Computed values

NiV2S4 (C2/m), +3.38% shear strain between [100] and [010]; PBE; mean density of states in a window of roughly ±0.2 eV centred on E_F 0.784 states/eV per atom; elastic strain energy 2.179 meV/atom; τ_shear 1.390 GPa
PdPtSi (P-62m); PET-OMat-S (machine-learned potential); E_form -0.7 eV atom⁻¹
monoclinic TaNbO₅ (P2₁/m), -4.5% biaxial strain parallel to (001); PBEsol; maximum first-shell bond length around oxygen 2.328 Å; lattice strain Δd/d_0 of the (001) planes 3.841 %
tetragonal Cr₂Fe₂C (P4/mmm); rev-vdW-DF2 (remark: doubtful: the average over energy may be far from the value at the Fermi level itself, and can even change the other way); mean density of states in a window of roughly ±0.2 eV centred on E_F 0.912 states/eV per atom
LaAu3InAl (P2/m); PBEsol (remark: doubtful: it includes the strain energy of another functional's geometry); E_form -0.6 eV atom⁻¹
Zr2S2SeTe, sheet, on the lattice of Mo2S2SeTe; PBE (remark: doubtful); work function 4.6 eV
SnSiO4 (C2), +3% biaxial strain in the (100) plane, other dimensions held; PBE; mean nearest-neighbour (NN) spacing 1.712 Å; minimum first-shell coordination distance d_min of Si 1.627 Å; maximum first-shell bond length around silicon 1.641 Å
monoclinic InAl₂N₃ (Cc), -1.5% biaxial strain parallel to (001); PBE; directionally averaged hole effective mass (harmonic mean) 0.770 m₀
HfSSe, sheet; rSCAN (remark: doubtful); CBM depth below vacuum 5.1 eV
orthorhombic ordered Sn₀.₂₅Ge₀.₆₂₅Si₀.₁₂₅ (Aem2); PBEsol; atomic volume 25 Å³ per atom
rhombohedral ordered InP₀.₅As₀.₅ (R3m); revPBE+D3; computed band-gap energy 0.0 eV
hexagonal W₂MoReS₈ (P6̄m2); GFN1-xTB (tight binding) (remark: doubtful: it relaxed to a cell whose proportions differ from the given one's by over 8%); mean density of states in a window of roughly ±0.4 eV centred on E_F 0.207 states/eV per atom; Voigt–Reuss–Hill shear modulus 24.36 GPa; Young's modulus (Voigt–Reuss–Hill average) 64.22 GPa; c11 155.1 GPa; c12 63.99 GPa; c13 14.22 GPa